compound, symmetry, case, theory, theoretical electronic band gap [eV]
AuAgS, No. 11, "+2% (100) biaxial strain, out-of-plane dimension fixed", HSE06+D3(BJ), 0.8
Sr2GeI6, R-3m, -, HSE06+D3(BJ), 2.3
GaAlPSb, No. 9, -, AK13, 2.0
ordered AlP₀.₅Sb₀.₅, No. 160, "-4.5% (10-10) biaxial strain, out-of-plane dimension fixed", DFT-HSE06, 0.5